Task: estimate the RPBE result for S at the asymmetric 104° grain boundary (2 -3 5)/(-1 0 -1) in MnP-type NiSi (lowest arrangement found, 3.16 solute atoms per nm²) (remark: not checked against measurements; the solute changed the boundary's structure; a lower structure may exist).
Answer: average segregation energy per solute atom relative to the most stable site in bulk NiSi (negative if bound) -2.92 eV

Q: What does r²SCAN give for Cl on O's site in amorphous In-Ga-Zn oxide (In:Ga:Zn = 3:2:1) (at an O site originally bonded to Ga at 1.86 Å, Ga at 1.95 Å, In at 2.15 Å) (remark: a learned potential made the glass; not checked against measurements; one site in one model; includes a lasting rearrangement of the glass; in a larger cell the conduction band may take its electrons)?
A: The (+/-) level's depth below the conduction band minimum is -1.35 eV.

Q: What does r2SCAN+rVV10 give for the reaction O-SiHCl2* + H → O-SiCl2* + H2 (hydrogen abstraction by a radical; following O-H* + SiHCl3 → O-SiHCl2* + HCl; the grafted Si is bonded to one O of the surface) on α-cristobalite SiO2(101) with 4.9 single silanols per nm² (1.63 nm² cell)?
A: The pre-reaction HOMO level of the slab relative to E_vac is -8.08 eV, the slab LUMO energy relative to vacuum before the reaction step is -1.37 eV and the μz(TS) − μz(initial surface) per cell with z pointing out of the surface is -0.06 e Å.

Q: What does RPBE//rev-vdW-DF2 give for atomic C adsorbate/Ir(111) system (remark: the same calculation in rev-vdW-DF2 missed its lab check)?
A: The energy of formation from CH4(g) and H2(g) is 1.74 eV.

Q: What does DD-RSH-CAM give for interstitial Si in HfZrO4 (space group P-1) (an ordered alloy)?
A: The nearest-neighbour distance dNN of Si (neighbour: O), charge +4 is 1.67 Å, the nearest-neighbour distance dNN of Si (neighbour: O), charge +2 is 1.65 Å and the nearest-neighbour distance dNN of Si (neighbour: O), charge 0 is 1.75 Å.

Task: estimate the a collision-limit estimate on r2SCAN-D4//PBE0-D3(BJ) result for the gas-phase reaction BCl(NH2)2 → B(NH2)2 + Cl (remark: not checked against measurements).
Answer: log10 of an upper bound on the high-pressure rate constant in s⁻¹ at 200 °C -38.4, log10 of an upper bound on the high-pressure rate constant in s⁻¹ at 300 °C -28.7 and log10 of an upper bound on the high-pressure rate constant in s⁻¹ at 400 °C -21.9

Q: What does rev-vdW-DF2 give for CH3C adsorbed on Si/Ti-terminated C54-TiSi2(131) (axes a < b < c)?
A: The shortest C-Si distance (adsorbate C, surface Si) is 1.84 Å, the shortest C-Ti distance (adsorbate C, surface Ti) is 2.05 Å, the shortest H-Ti distance (adsorbate H, surface Ti) is 2.08 Å, the adsorbate C–C bond length is 1.49 Å and the longest C-H bond length in the adsorbate is 1.16 Å.

Q: What does r²SCAN give for O interstitial in amorphous Ga-Zn-O (Ga:Zn = 2:1) (charge -2, as an oxide ion, with O bonded to Ga at 1.88 Å, Zn at 1.95 Å, Ga at 2.07 Å, Zn at 2.17 Å) (remark: a learned potential made the glass)?
A: The highest harmonic vibrational frequency of the defect atoms (host fixed) is 614 cm⁻¹ and the Bader charge on that O atom is -1.32 e.

Q: What does r2SCAN+rVV10 give for free-standing SnO2 in the rutile structure (P42/mnm, (100) slab, thickness = 6 cation layers) (both faces substituted, each with 2 × (NH instead of O) per 30 Å², 2×1 cell) (remark: not checked against measurements; sensitive to the arrangement of H)?
A: The mean bond distance from N to its 3 nearest-neighbor cations at the surface where the vacuum level is lower is 2.08 Å, the mean Bader charge on N atoms coordinated by 3 cations on the lower-vacuum-level face is -1.51 e, the average bond length d of NH2 with 2 cation neighbors on the lower-vacuum-level side is 2.23 Å, the atoms-in-molecules (AIM) charge averaged over NH2 species bonded to 2 cations on the face with the lower-lying vacuum level is -0.51 e, the mean bond distance from O to its 2 nearest-neighbor cations at the surface where the vacuum level is lower is 2.02 Å and the mean Bader charge on O atoms coordinated by 2 cations on the lower-vacuum-level face is -1.20 e.

Q: What does r2SCAN ΔSCF on r2SCAN+rVV10 geometries give for a Mo atom (in Cl3MoO; bonded to O and 3 Cl, and to 2 Cu of the surface) of the adsorbed product of the step MoOCl4 → MoOCl3* + Cl* on adsorbate-free Cu(111) (at a coverage of 1.14/nm²) (remark: its lab check passed, but had no case like this; may be in another magnetic state; its calibration, in a metal, may not carry over; the product may have lower forms; less sure for a transition metal in a compound)?
A: The Mo 3d5/2 binding energy (referenced to the Fermi level, calibrated to one measured line) is 228.76 eV.

Q: What does r2SCAN-D4//ωB97X-D3(BJ) give for the gas-phase dissociative ionization e⁻ + HfCp(OMe)3 → HfCp(OMe)2 + OCH3⁺ (rearranged) + 2 e⁻ (remark: not checked against measurements)?
A: The thermodynamic energy threshold E_thr at 0 K is 12.09 eV.

Q: What does ωB97M-V//ωB97X-D3(BJ) give for the reaction PbF4(g) + e⁻ → PbF3⁺(g) + F(g) + 2e⁻ (remark: not checked against measurements)?
A: The thermodynamic energy threshold E_thr at 0 K is 13.94 eV.

Q: What does r²SCAN give for a Ga atom (with a share of the trapped electrons; neighbours O at 1.93, 2.03, 2.03 and 2.07 Å; nearest metal Ga at 2.60 Å; 1.21 Å from the defect) at an O vacancy holding one H (charge -1; as H on metal; the missing O was bonded to 1 In, 1 Ga and 2 Zn; nearest metals Ga at 1.2 Å, Ga at 1.7 Å, Ga at 2.8 Å, Zn at 3.0 Å and In at 3.3 Å) in a-InGaZnO4 (cooling rate 3 K/ps) (remark: such values missed their lab check; a learned potential made the glass; it may ionize in a larger cell; metals trap two of the electrons, and in HSE06 such forms are almost never as stable as charge +1; the sign means little, as η is near 1)?
A: The ⁷¹Ga QCC (C_Q) is -12.4 MHz and the quadrupolar asymmetry is 0.93.

Q: What does GGA-PBEsol give for Ti(0001) under 1.5% of biaxial compression (remark: the program warned about an electronic state)?
A: The work function φ is 4.54 eV.

Q: What does HSE give for Fe_{Si} in ordered Ge0.25Si0.75 (space group P-4m2, No. 115) (ordered alloy, 2g site coordinated by 2 Si and 2 Ge, mean distance 2.38 Å) (remark: this method missed its lab check on levels)?
A: The ZPL (e⁻ capture at q = 0) is 0.57 eV, the E_rel (e⁻ capture at q = 0) is 0.09 eV, the mean phonon energy of the q → q − 1 electron-capture transition with q = 0 is 38 meV, the lower-bound estimate of the Huang–Rhys parameter S for electron trapping in charge state 0 is 2.5, the classical nonradiative multiphonon (NMP) barrier for electron capture in charge state 0 is 0.62 eV and the PL peak position for radiative electron capture by the 0 charge state is 0.48 eV.

Q: What does GGA-PBEsol give for the band of the rock of CH3 bonded to Si (mixed with the antisymmetric Si-C stretch of CH3 bonded to Si; the 3rd highest in wavenumber of 3 such; 2 modes per cell) at the reacting site after the step Si-H* + SiMe3(NMe2) → Si-SiMe3* + HNMe2 on (110) face of silicon with one hydrogen atom chemisorbed on each outermost atom (supercell cross-section 1.3 nm²) (remark: not checked against measurements; the product may have lower forms; rough, from few k-points)?
A: The IR intensity per cell summed over both in-plane directions is 7.2 km/mol.

Q: What does transition-state theory with Eckart tunneling on ωB97M-V//ωB97X-D3(BJ) give for the gas-phase reaction CH3CH2OH + SiH(NH2)3 → H2 + Si(NH2)3(OCH2CH3) (second reactant: a molecular model of a hydride on nitride; surface modeled: silicon nitride) (remark: not checked against measurements)?
A: The decadic logarithm of the fraction of reactive collisions in the infinite-pressure limit at 100 °C is -20.1, the decadic logarithm of the fraction of reactive collisions in the infinite-pressure limit at 200 °C is -17.2, the decadic logarithm of the fraction of reactive collisions in the infinite-pressure limit at 300 °C is -15.3 and the decadic logarithm of the fraction of reactive collisions in the infinite-pressure limit at 400 °C is -13.9.

Q: What does transition-state theory with Eckart tunneling on ωB97M-V//ωB97X-D3(BJ) give for the gas-phase ligand exchange PtCl2(CO)2 + SiH3N(CH3)2 → Pt(N(CH3)2)Cl(CO)2 + SiH3Cl (remark: not checked against measurements)?
A: The decadic logarithm of the fraction of reactive collisions in the infinite-pressure limit at 100 °C is -13.9, the decadic logarithm of the fraction of reactive collisions in the infinite-pressure limit at 200 °C is -12.5, the decadic logarithm of the fraction of reactive collisions in the infinite-pressure limit at 300 °C is -11.6 and the decadic logarithm of the fraction of reactive collisions in the infinite-pressure limit at 400 °C is -10.9.

Task: estimate the r2SCAN+rVV10//rev-vdW-DF2 result for acac adsorbed on Al/Ni-terminated NiAl(110) precovered with 12.8 Al per nm² (0.94 nm² cell, acac: acetylacetonate) (remark: the same calculation in rev-vdW-DF2 missed its lab check on clean surfaces; the surface itself rearranges).
Answer: formation energy (gas-phase references: CH4, H2O, H2) 3.82 eV and ΔE_ads relative to the clean surface (positive = weaker adsorption) -0.80 eV

Q: What does CCSD(T)//ωB97X-D3(BJ) give for the gas-phase dissociative ionization e⁻ + AsH2(NHtBu) → AsH2 + NHtBu⁺ (rearranged) + 2 e⁻ (remark: not checked against measurements)?
A: The thermodynamic energy threshold E_thr at 0 K is 7.56 eV.

Task: estimate the transition-state theory on r2SCAN+rVV10 result for tetrakis(dimethylamido)hafnium adsorbed on a full inhibitor layer of 1,2,4-triazole (bound by triazole + OH* → C2H2N3* + H2O; 4.2 per nm²), less one molecule per cell, on amorphous HfO2 with 6.7 OH per nm² (1.19 nm² cell, gas at 10 Pa) (remark: not checked against measurements; one patch of a glass that a learned potential made; with estimated vibrations).
Answer: log10(equilibrium coverage) of the molecularly adsorbed species at 250 °C, as a fraction of sites and with reactions neglected -10.7

Q: What does scalar-relativistic PBE0 give for a pair of neutral N and W atoms in vacuum (lowest electronic state found, head-on collision, vs. center-of-mass energy) (remark: not checked against measurements)?
A: The distance of closest approach at 300 eV is 0.660 Å, the distance of closest approach at 1000 eV is 0.4591 Å and the distance of closest approach at 3000 eV is 0.3095 Å.

Task: estimate the PBE0-D3(BJ)/SMD//B3LYP-D4 result for the solution-phase reaction H2O2 + GeH2F(GeH3) → H2O + GeH2F(OGeH3) (solvent: water) (1 molar in pure water, molecules treated as undissociated, explicit solvent omitted) (remark: checked against only a few measurements).
Answer: G(products) − G(reactants) at 25 °C -351.0 kJ mol⁻¹

Q: What does rev-vdW-DF2 give for the reaction C2* → 2 C* on Ru(0001) precovered with 11.8 F per nm² (1.02 nm² cell) (remark: not checked against measurements; the layer rearranges into a higher form than its reference, and a lower one may exist)?
A: The reaction energy E_rxn, non-interacting separate adsorbates is 0.02 eV.

Task: estimate the optB88-vdW//rev-vdW-DF2 result for the surface reaction between Al(CH3)2* and MoOCl3* giving Al(CH3)2Cl* and MoOCl2* on molybdenum (110) (remark: the same calculation in rev-vdW-DF2 missed its lab check; further bonds break past the saddle).
Answer: ETS − EIS, with the reactants adsorbed separately as the initial state 0.10 eV

Q: What does DD-r2SCAN give for Mn_{Ga} in GaN (total spin moment of 3 μB in the +1 charge state and 4 μB in the 0 charge state) (remark: such barriers missed their lab check, and real ones can be far lower)?
A: The Marcus barrier for conduction-band electron capture by the +1 charge state is 1.59 eV and the Marcus activation energy for hole capture by the defect in charge state 0 is 0.06 eV.

Q: What does ωB97M-V//ωB97X-D3(BJ) give for gaseous CoCp(CNMe) (name: (cyclopentadienyl)(methyl isocyanide)cobalt) (remark: spin-contaminated)?
A: The Co 3d weight in the excess-electron MO of the relaxed anion is 76 %, the Co 4s weight in the excess-electron MO of the relaxed anion is 11 %, the C 2p weight in the excess-electron MO of the relaxed anion is 7 % and the r_rms (added-electron orbital, anion at its optimized geometry) is 1.3 Å.

Q: What does GGA-PBEsol give for diffusion of the Si self-interstitial along the coincidence interface of tetragonal WSi2(110) with Ta-terminated WC-type TaN(0001) (near-coincidence 4:9 cell, rotated through 0.2°, TaN layer under 3.1% and 2.3% in-plane strain) (remark: the same calculation in r2SCAN missed its lab check; an idealized interface)?
A: The point-defect segregation energy from bulk WSi2 (negative if exothermic) is -3.27 eV.

Q: What does LDA give for layered hexagonal phase of Al0.67Sc0.33N with germanium on 12.5% of the cation sites and a compensating cation-vacancy concentration of 4.17% of those sites, constrained to stay flat (fully relaxed Al24Sc16Ge6N48 supercell, one special quasi-random structure) (remark: not checked against measurements)?
A: The energy relative to the wurtzite phase is 68.8 meV per formula unit.

Q: What does PBE0-D3(BJ)//ωB97X-D3(BJ) give for the gas-phase dissociation SiCl3(NEtMe) → SiCl3 + NEtMe (remark: not checked against measurements)?
A: The energy required to break the bond at T = 0 K is 3.93 eV.

Task: estimate the PBEsol on r2SCAN geometries result for Ni_{i} in CoSi2 (space group Fm-3m, No. 225) (remark: not checked against measurements; it pushes an atom of Co off its site).
Answer: heat of solution of Ni from bulk nickel -0.94 eV

Q: What does HSE06 ΔSCF on r2SCAN+rVV10 geometries give for a surface Zn atom (bonded to 4 O, and to N of the adsorbate; 0.7 Å below the adsorbate-free surface's top heavy atom) beside the adsorbed product of the step O-H* + Sn(NMe2)4 → O-Sn(NMe2)3* + HNMe2 on hydroxylated wurtzite ZnO(0001) with a bridging OH density of 5.6 × 10¹⁴ cm⁻² (at a coverage of 0.92/nm²) (remark: its lab check passed, but had no case like this; the slab has an unscreened polarization field; the slab's own field lowers the top's lines by roughly 0.2 eV against the substrate's; the product may have lower forms)?
A: The EB(Zn 2p3/2) − EB(substrate Zn 2p3/2) is 0.14 eV.